gold [Fm-3m] ([110] tensile deformation with full transverse and shear relaxation) was studied in r²SCAN, where its length of the most stretched Au–Au bond at 5% tensile strain equals 3.063 Å and its length of the most stretched Au–Au bond at 7.5% tensile strain equals 3.136 Å.